DFT results

Calculations on orthorhombic TiZrN2Cl2 (space group Pmm2) with WC (remark: doubtful: it includes the strain energy of another functional's geometry) yield an energy of formation of -1.75 eV/atom.